Crystal  Symmetry  Case  Theory  Energy of formation with atoms fixed at their unrelaxed positions [eV]  Variation of the total magnetic moment [μ_B]
Cd7ZnTe8  F-43m  neutral Zn vacancy, Zn-rich  r²SCAN+rVV10  2.86  0.0
Ba5Si8O21  C2/c  neutral Ba vacancy, site 8f at 0.11 0.48 0.44, Ba-rich  DFT-r2SCAN  12.46  2